DFT results

NbW4CrN6 in P-6m2 / HSE06 hybrid DFT (remark: not the ground state) / DOS near E_F (about ±0.4 eV): 0.331 states/eV per atom / spin polarisation in the vicinity of the Fermi level: 3.35 % / largest atomic spin magnetic moment: 2.257 μ_B